Simulation summary

1. CdSe4SiTl2 (I-42m, #121): HSEsol magnetic moment 0.00 μB/atom
2. F6MgTh (R-3, #148): r2SCAN magnetic moment 0.00 μB/atom
3. NaCl-type terbium arsenide: r²SCAN+rVV10 (remark: 4f moments left out) magnetic moment 0.00 μB/atom
4. Ac2MnMoO6 (P21/c): r2SCAN magnetic moment 0.30 μB/atom
5. CuSbSr (P63/mmc, #194): r2SCAN magnetic moment 0.00 μB/atom
6. NaS2Sc (I41/amd, #141): r2SCAN magnetic moment 0.00 μB/atom
7. B2CaO8Si2 (P21/c, #14): r2SCAN magnetic moment 0.00 μB/atom
8. BiCdSn (R-3m, #166): r2SCAN magnetic moment 0.00 μB/atom
9. Br2OTh (P63/mmc, #194): rev-vdW-DF2 magnetic moment 0.00 μB/atom
10. Pb3Pt4Rb2 (Fmmm, #69): r²SCAN+rVV10 magnetic moment 0.00 μB/atom
11. GaTi6Zn (Fm-3m, #225): r2SCAN magnetic moment 0.00 μB/atom
12. Hf2Re3Rh (P63/mmc, #194): r2SCAN magnetic moment 0.00 μB/atom